Simulation summary

1. the gas-phase protolysis MoO2(NH2)Br + NH3 → MoO2(NH2)2 + HBr: transition-state theory with Eckart tunneling on PW6B95-D3(BJ)//ωB97X-D3(BJ) (remark: the same calculation in ωB97M-V missed its lab check on rates) log10 of the bimolecular rate constant in cm³/(molecule·s) at 100 °C (high-pressure limit) -22.2, log10 of the bimolecular rate constant in cm³/(molecule·s) at 200 °C (high-pressure limit) -20.3, log10 of the bimolecular rate constant in cm³/(molecule·s) at 300 °C (high-pressure limit) -19.1, log10 of the bimolecular rate constant in cm³/(molecule·s) at 400 °C (high-pressure limit) -18.2
2. cubic diamond (C), Zr at a substitutional site (Zr_C), charge -1, spin 1/2, about D2d symmetry, nucleus: C with 4 C at 1.49 to 1.57 Å, 2.58 Å from the atom with the most spin, mean of 4 alike: DD-PBE0 on HSE06 geometries ¹³C isotropic hyperfine parameter a_iso -2.25 MHz, axial component b of the carbon-13 hyperfine tensor (A∥ = a + 2b) 0.59 MHz, Voronoi atomic spin population ρ 0.007 electrons
3. amorphous In-Ga-O with In:Ga = 1:5, Ga atom (bonded to 4 O and 1 H; to 4 O without the defect; 1.79 Å from the defect) at an O vacancy holding one H (charge -1; as H on metal; the missing O was bonded to 3 Ga; nearest metals Ga at 1.8 Å, Ga at 1.8 Å, Ga at 2.6 Å, Ga at 3.4 Å and Ga at 3.5 Å): HSE06 on r²SCAN geometries (remark: such values missed their lab check; a learned potential made the glass; metals trap two of the electrons, and in HSE06 such forms are almost never as stable as charge +1; includes a lasting rearrangement of the glass) ⁷¹Ga QCC (C_Q) 24.4 MHz
4. alpha-Al₂O₃, Nb-for-Al substitution (Nb_Al), charge +1, spin 1/2, about C1 symmetry, nucleus: Al with 6 O at 1.84 to 1.98 Å, 3.29 Å from the atom with the most spin: PBEsol on HSE06 geometries (remark: the isotropic part lacks core polarization) a_iso(²⁷Al) 25.7 MHz, ²⁷Al dipolar hyperfine coupling b (A_∥ = a_iso + 2b) 1.45 MHz
5. amorphous In-Ga-O with In:Ga = 1:2, Ga atom (neighbours O at 1.84, 1.90 and 1.94 Å; H at 1.53 Å; nearest metal Ga at 3.02 Å; 1.53 Å from the defect) at an O vacancy holding one H (charge -1; as H on metal; the missing O was bonded to 3 Ga; nearest metals Ga at 1.6 Å, In at 2.2 Å, Ga at 2.3 Å, Ga at 2.9 Å and Ga at 3.4 Å): HSE06 ΔSCF on r²SCAN geometries (remark: not checked against measurements; a learned potential made the glass; metals trap two of the electrons, and in HSE06 such forms are almost never as stable as charge +1; without the cell's charged background, about 0.2 eV higher per unit of positive charge) core-electron binding energy shift ΔCEBE of Ga 2p from the Ga mean in the defect-free film -0.37 eV
6. Ru at the Σ3(112)[11̄0] symmetric tilt GB in fcc Rh, Rh-site substitution, solute areal density 2.83 nm⁻²: r²SCAN + Landauer transport (remark: this method missed its lab check on pure metals' clean boundaries; the solute hardly binds there; the solute's site lies off the boundary plane; may not be converged) increase in resistance-area product over the clean boundary 0.031 fΩ m², specific resistance 0.398 fΩ m², average reflection probability R 47.9 %, ballistic Landauer conductance per unit area 1.204 ×10¹⁵ S/m²
7. 2H-WS2 (P63/mmc) with Sb on 2.08% of the S sites (7.7×10²⁰ cm⁻³), bulk layered crystal, periodic array of neutral dopants, at the undoped r2SCAN+rVV10 lattice, no spin-orbit coupling: r²SCAN on r²SCAN+rVV10 geometries (remark: not checked against measurements) doped-to-undoped band velocity ratio at the Fermi surface, corrected for supercell band folding 0.85, unfolded spectral weight at the Fermi wave vector k_F 74 %, Sb-derived fraction of the band at the Fermi level E_F 7.7 %, site-projected band weight at the Fermi surface (replaced atom, before doping) 0.7 %
8. amorphous Ga-Zn oxide (Ga:Zn = 1:5), Ga atom (bonded to 4 O at 1.82 to 1.92 Å), defect-free, quenched sample 7: LAK on r²SCAN geometries (remark: such values missed their lab check; a learned potential made the glass) ⁷¹Ga QCC (C_Q) 28.6 MHz
9. non-crystalline SiO₂ carrying 4.1 fluorine atoms per nm² of surface, Mo atom (in C8H24MoN4; bonded to 4 N, and to 2 O of the surface) of reacted Mo(NMe2)4 (inserted into a surface Si-O bond), surface coverage 0.69 nm⁻²: HSE06 ΔSCF on r²SCAN+rVV10 geometries (remark: not checked against measurements; one small patch, and a learned potential made the glass; the surface is metastable, as it has a lower form; other products may be lower; less sure for a transition metal in a compound) core-level Mo 3d5/2 binding-energy shift (relative to Mo bonded to 4 N in gaseous Mo(NMe2)4) 0.64 eV
10. amorphous In-Ga-O with In:Ga = 3:1, In atom (bonded to 5 O; to 6 O without the defect; 2.57 Å from the defect) at an O vacancy (charge 0; the missing O was bonded to 3 In and 1 Ga; nearest metals In at 1.5 Å, In at 2.4 Å, Ga at 2.5 Å, In at 2.6 Å and In at 2.8 Å): r2SCAN (remark: such values missed their lab check, which had only other elements; a learned potential made the glass; it may ionize in a larger cell; includes a lasting rearrangement of the glass) C_Q(¹¹⁵In) 216 MHz, electric-field-gradient (EFG) asymmetry η 0.80
11. Al-As bond breaking by HBr(aq) in AlAs modeled as an Al(OH)₂(H₂O)-AsH₂ cluster, with 3 extra waters treated explicitly, 1 mol L⁻¹ preassembled etchant, direct pathway involving no adduct: LC-ωPBE-D3(BJ)/SMD//B3LYP-D4 (remark: this method missed its lab check; the metal has fewer neighbors than in many solids, so may react far more easily than its film; the metal may hold too few waters; ωB97M-V's barriers on metals are below measured ones) Gibbs free energy barrier at 25 °C (largest rise from the reactants or any preceding minimum) 40.1 kJ/mol, log10 k (Eyring, per bond, k in s⁻¹, 25 °C, 1 M preassociated etchant) 5.8
12. α-Ga2O3 (R-3c) with Si on 3.12% of the Ga sites (1.3×10²¹ cm⁻³), periodic array of neutral dopants, at the undoped r2SCAN lattice, no spin-orbit coupling: TASK on r²SCAN geometries (remark: not checked against measurements) M_rms·V_cell for dopant scattering of electrons (q = 0.70 Å⁻¹, states 1.31 eV from E_c) 23 eV Å³
13. (2×2)-O/Ru(0001) (1/4 ML O, hcp) with an additional 15.9 Cl nm⁻² adsorbed, 1.01 nm² surface cell: r²SCAN+rVV10 (remark: a rebuilt layer, which a real surface needn't reach; this method missed its lab check on level shifts) change in surface work function compared with the surface before modification 1.07 eV
14. glassy ZrSiO₄, reaction Si-O + H2 → Si-H + H-O of one molecule with one Si-O bond, local geometry of one site picked for a low-energy final state: 1.67 Å bond from the attacked Si (4 O ligands) to the leaving O (bound to 1 Si and 2 Zr, angles to the bond 98° and 105°): r²SCAN+rVV10 (remark: a learned potential made the glass) ZPE correction to the energy of the unreacted molecule next to the bond (relative to the free gas and bare glass) 0.09 eV, ZPE of the transition state minus that of the free gas and the empty glass 0.14 eV, ΔZPE of reaction (vs. free molecule + bare glass) 0.25 eV
15. a-InGaZnO₄ (cooling rate 270 K/ps), Ga atom (with a share of the trapped electrons; neighbours O at 1.86, 1.86 and 1.87 Å; nearest metal Zn at 2.53 Å; 1.71 Å from the defect) at an O vacancy with one H 2.1 Å away (charge -1; as H on metal; the missing O was bonded to 1 Ga and 3 Zn; the metals nearest to the vacant site are Ga at 1.7 Å, Zn at 1.8 Å, Zn at 2.0 Å, Zn at 2.6 Å and Zn at 2.7 Å): LAK ΔSCF on r²SCAN geometries (remark: not checked against measurements; a learned potential made the glass; it may ionize in a larger cell; metals trap two of the electrons, and in HSE06 such forms are almost never as stable as charge +1; includes a lasting rearrangement of the glass; without the cell's charged background, about 0.2 eV higher per unit of positive charge) core-electron binding energy shift ΔCEBE of Ga 2p from the Ga mean in the defect-free film -1.50 eV
16. amorphous In-Ga-Zn oxide (In:Ga:Zn = 1:4:1), O atom (neighbours Ga at 1.91 Å (which has 4 O), Zn at 2.06 Å (3 O), Ga at 2.08 Å (5 O), In at 2.16 Å (5 O); 2.48 Å from the defect) at interstitial H (charge -1; as H on metal; nearest metals Zn at 1.6 Å, Ga at 1.8 Å, Ga at 2.4 Å, Ga at 2.8 Å and Ga at 2.9 Å): LAK ΔSCF on r²SCAN geometries (remark: not checked against measurements; a learned potential made the glass; usually not the lowest form at this charge; includes a lasting rearrangement of the glass; without the cell's charged background, about 0.2 eV higher per unit of positive charge) core-electron binding energy shift ΔCEBE of O 1s from the O mean in the defect-free film -0.03 eV
17. a-InGaZnO (In:Ga:Zn = 5:1:3), O atom (bonded to 4 In; 2.62 Å from the defect) at an O vacancy (charge +2; the missing O was bonded to 3 In and 1 Zn; nearest metals Zn at 2.2 Å, In at 2.4 Å, In at 2.5 Å, In at 2.6 Å and In at 3.0 Å): HSE06 on r²SCAN geometries (remark: such values missed their lab check; a learned potential made the glass) ¹⁷O NMR quadrupolar coupling parameter C_Q 3.31 MHz
18. wurtzite GaN (space group P63mc), Mg on Ga's site next to P on N's site, charge 0, spin 1/2, about C3v symmetry, nucleus: Mg with 3 N at 1.99 Å and 1 P at 2.49 Å, part of the defect, 2.49 Å from the atom with the most spin: r²SCAN on HSE06 geometries ²⁵Mg nuclear quadrupole coupling constant 22.3 MHz, Voronoi atomic spin population ρ 0.048 electrons
19. zinc-blende InP (space group F-43m), C on In's site, charge -1, C relaxed off the site, no free-carrier scattering, 1e20 defects/cm³: r²SCAN + T-matrix and Boltzmann transport (remark: this method missed its lab check on dopants that give free carriers; the defect's scattering is probably a little low; rough, as its electronic state depends on the k-points) avg. phonon-defect scattering rate (ΔIFC only, f = 0.5 THz) 0.083 ns⁻¹, avg. phonon-defect scattering rate (ΔIFC only, f = 1 THz) 2.8 ns⁻¹, avg. phonon-defect scattering rate (ΔIFC only, f = 1.5 THz) 49 ns⁻¹, avg. phonon-defect scattering rate (ΔIFC only, f = 2 THz) 78 ns⁻¹, avg. phonon-defect scattering rate (ΔIFC only, f = 3 THz) 120 ns⁻¹
20. InP (F-43m) at 6.25% B occupancy of the In site (1.2×10²¹ B atoms per cm³), neutral dopant repeated periodically, cell clamped at the dopant-free r2SCAN+rVV10 lattice, SO coupling ignored: TASK on r²SCAN geometries (remark: the same calculation in HSE06 missed its lab check) computed dopant-induced band-gap change ΔE_g between host-derived band edges -0.306 eV
21. AlN, Be-for-Al substitution paired with a Zn-for-Al substitution (Be_Al–Zn_Al), q = +1, S = 3/2, approximate Cs symmetry: r²SCAN on HSE06 geometries (remark: a lower, rearranged state exists; a state with opposed spins is lower; the ground state is unsure) sum of Al atomic spin populations 0.02 electrons, sum of Be atomic spin populations 0.01 electrons, sum of N atomic spin populations 2.86 electrons, sum of Zn atomic spin populations 0.12 electrons
22. Zn₄SeS₃ (space group P4̄3m), Pd-for-Zn substitution (Pd_Zn), alloy with ordered site occupancies: r2SCAN (remark: this charge state isn't settled) Q_Bader(Pd), q = +1 0.50 e
23. OH-covered a-HfO₂ with 6.7 OH nm⁻², reaction O-H* + Zr(NMe2)4 → O-Zr(NMe2)3* + HNMe2 (first ligand exchange), 1.19 nm² surface cell: r²SCAN+rVV10 (remark: this method missed its lab check on barriers; no saddle was found; one patch of a glass that a learned potential made; the barrier from the intact adsorbed state is unknown) energy barrier measured from the start of the path 0.00 eV, effective energy barrier including the desorption step (largest climb from any state to any later state) 0.82 eV
24. a-InGaZnO (In:Ga:Zn = 5:1:6), O atom (neighbours In at 2.03 Å (which has 5 O), In at 2.08 Å (3 O), In at 2.09 Å (5 O); 2.55 Å from the defect) at an O vacancy (charge 0; the missing O was bonded to 3 In; nearest metals In at 1.5 Å, In at 2.2 Å, In at 2.6 Å, In at 3.5 Å and Zn at 3.5 Å): r2SCAN (remark: not checked against measurements; a learned potential made the glass; includes a lasting rearrangement of the glass; with the core hole its sign may differ) O 1s binding energy shift without final-state effects, relative to the O average in the defect-free film -0.18 eV, initial-state O 1s core-level shift (CLS) from the same atom's binding energy in the pristine structure 0.50 eV